Calculated properties

formula & system & method & remark & result \\
\hline
β-Si$_{3}$N$_{4}$(0001) slab with 6.0 NH$_{2}$ and 6.0 NH surface sites per nm² & reaction N-H* + SiHMe3 → N-SiMe3* + H2 (first ligand exchange), 1.50 nm² cell & transition-state theory on HSE06-D3(BJ)//r2SCAN+rVV10 with a CCSD(T) cluster correction & r2SCAN+rVV10 missed its lab check on barriers & log10(k$_{f}$/s⁻¹) at 300 °C starting from the adsorbed pre-reaction complex -4.3; log10(k$_{f}$/s⁻¹) at 400 °C starting from the adsorbed pre-reaction complex -2.0 \\
α-cristobalite SiO2(101) with 4.9 single silanols per nm² & reaction O-AlMe(OiPr)* + N2H4 → O-Al(OiPr)(NHNH2)* + CH4 (co-reactant's ligand exchange; following O-H* + AlMe2(OiPr) → O-AlMe(OiPr)* + CH4; the grafted Al is bonded to one O and one OH of the surface), 1.63 nm² cell & transition-state theory on r2SCAN+rVV10 & this method missed its lab check on barriers & log10(k$_{f}$/s⁻¹) at 400 °C starting from the adsorbed pre-reaction complex 2.6 \\